DFT results

DFT (PBEsol) predicts that Sr4SbBiO in I4mm has an elastic Debye temperature of 233.6 K.

rVV10 gives TlSnI₃ in R3̄ an elastic Debye temperature of 51.59 K.

DFT (PBEsol) predicts that Mg₂CdZn₃Se₆ in P3m1 has an elastic Debye temperature of 231.3 K.

DFT (PBEsol) predicts that CaAuAs in P-6m2 has an elastic Debye temperature of 223.4 K.